DFT results

Within r2SCAN, Sn2Zn2AgCu3S8 (P1) is found to have an energy of mixing ΔE_mix (reference states: Cu2ZnSnS4 and Ag2ZnSnS4, both in space group Pmc21) of 5.380 meV atom⁻¹.